I4/mmm SrGa4(103) on Fm-3m Cu(111) was studied in r²SCAN+rVV10, where its work of separation equals 2.24 J/m^2, its shortest nearest-neighbour distance across the interface equals 2.41 angstrom and its contact potential difference equals -0.905 eV.